Computed values

Q: What does PBE+D3(BJ) give for Nb2Mo2Se7Te in P3m1, trigonal?
A: The atomic volume is 21.0 Å3/atom.